Calculated properties

compound; symmetry; case; theory; remark; result
RhSi; Pnma; O migration by the interstitial mechanism, in the fastest direction, along [010], under 1 bar each of H2O and H2, as if the solution stayed dilute and no compound formed; r2SCAN + harmonic transition-state theory; "not checked against measurements; rough, as the barrier is comparable to kT"; "log10 permeability in atoms/(m·s) at 100 °C -16.0; log10 permeability in atoms/(m·s) at 400 °C 0.0; log10 permeability in atoms/(m·s) at 800 °C 7.7"
Pt; Fm-3m, #225; oxygen hopping between interstitial positions, under 1 bar each of H2O and H2, as if the solution stayed dilute and no compound formed; RPBE + harmonic transition-state theory on rescaled r2SCAN geometries and vibrations; "the same calculation in r2SCAN missed its lab check on diffusivities; run without spin, though r2SCAN would give the crystal moments"; "log10 permeability in atoms/(m·s) at 100 °C -52.5; log10 permeability in atoms/(m·s) at 400 °C -19.7; log10 permeability in atoms/(m·s) at 800 °C -4.4"
Mo; Im-3m, #229; oxygen hopping between interstitial positions, under 1 bar of O2, as if the solution stayed dilute and no compound formed; r2SCAN + harmonic transition-state theory; "this method missed its lab check on diffusivities; in at least one functional the barrier is too small to resolve; rough, as the barrier is comparable to kT; beyond the dilute limit, so only a formal value"; "log10 permeability in atoms/(m·s) at 100 °C 19.8; log10 permeability in atoms/(m·s) at 400 °C 18.9"
IrAl; Pm-3m, #221; sulfur hopping between interstitial positions, under 1 bar of S2, as if the solution stayed dilute and no compound formed; r2SCAN+rVV10 + harmonic transition-state theory on rescaled r2SCAN geometries and vibrations; "not checked against measurements; the real crystal is probably full of vacancies, unlike this ideal one; the small cell strains the interstitial, raising its energy; the small cell strains the saddle, raising its energy"; "log10 permeability in atoms/(m·s) at 100 °C -77.2; log10 permeability in atoms/(m·s) at 400 °C -35.1; log10 permeability in atoms/(m·s) at 800 °C -15.5"
TiSi; Pnma; B migration by the interstitial mechanism, in the fastest direction, along [010], under 1 bar each of B2H6 and H2, as if the solution stayed dilute and no compound formed; PBEsol + harmonic transition-state theory on rescaled r2SCAN geometries and vibrations; not checked against measurements; "log10 permeability in atoms/(m·s) at 100 °C -13.3; log10 permeability in atoms/(m·s) at 400 °C 4.7"
Ag; Fm-3m; O migration by the interstitial mechanism, under 1 bar of O2, as if the solution stayed dilute and no compound formed; r2SCAN + harmonic transition-state theory; this method missed its lab check on diffusivities; "log10 permeability in atoms/(m·s) at 100 °C 10.0; log10 permeability in atoms/(m·s) at 400 °C 13.6; log10 permeability in atoms/(m·s) at 800 °C 15.4"
Al3Sc; Pm-3m, #221; fluorine hopping between interstitial positions, under 1 bar each of HF and H2, as if the solution stayed dilute and no compound formed; PBEsol + harmonic transition-state theory on rescaled r2SCAN geometries and vibrations; not checked against measurements; "log10 permeability in atoms/(m·s) at 100 °C 0.0; log10 permeability in atoms/(m·s) at 400 °C 8.2; log10 permeability in atoms/(m·s) at 800 °C 12.0"
TiAl3; I4/mmm, #139; hydrogen hopping between interstitial positions, no tunneling, in the fastest direction, within the (001) plane, under 1 bar of H2, as if the solution stayed dilute and no compound formed; r2SCAN + harmonic transition-state theory; not checked against measurements; "log10 permeability in atoms/(m·s) at 100 °C 11.1; log10 permeability in atoms/(m·s) at 400 °C 14.8; log10 permeability in atoms/(m·s) at 800 °C 16.4"
TaN; P-62m; O migration by the interstitial mechanism, on the way O takes a site of N and pushes that atom out, in the fastest direction, along [001], under 1 bar of O2, as if the solution stayed dilute and no compound formed; r2SCAN+rVV10 + harmonic transition-state theory on rescaled r2SCAN geometries and vibrations; "not checked against measurements; a lower path may have been missed; beyond the dilute limit, so only a formal value"; "log10 permeability in atoms/(m·s) at 100 °C -16.6; log10 permeability in atoms/(m·s) at 400 °C -1.0; log10 permeability in atoms/(m·s) at 800 °C 6.3"
IrSi; Pnma, #62; oxygen hopping between interstitial positions, in the fastest direction, along [010], under 1 bar each of H2O and H2, as if the solution stayed dilute and no compound formed; PBEsol + harmonic transition-state theory on rescaled r2SCAN geometries and vibrations; "not checked against measurements; one hop wasn't confirmed by a DFT saddle, so a barrier may be higher"; "log10 permeability in atoms/(m·s) at 100 °C -17.1; log10 permeability in atoms/(m·s) at 400 °C -0.7; log10 permeability in atoms/(m·s) at 800 °C 7.1"
W; Im-3m, #229; sulfur hopping between interstitial positions, under 1 bar of S2, as if the solution stayed dilute and no compound formed; RPBE + harmonic transition-state theory on rescaled r2SCAN geometries and vibrations; "not checked against measurements; the barrier differs much at the rougher settings that chose the path"; "log10 permeability in atoms/(m·s) at 100 °C -59.2; log10 permeability in atoms/(m·s) at 400 °C -25.3; log10 permeability in atoms/(m·s) at 800 °C -9.5"